moly disilicide (I4/mmm), C11b structure, equibiaxial tension in the (110) plane, out-of-plane stress relaxed
functional: r²SCAN
mean in-plane true stress (at 0.8% biaxial strain): 4.36 GPa
mean in-plane true stress (at 2% biaxial strain): 10.2 GPa
mean in-plane true stress (at 4% biaxial strain): 18.1 GPa
mean in-plane true stress (at 6% biaxial strain): 24.1 GPa
mean in-plane true stress (at 8% biaxial strain): 28.6 GPa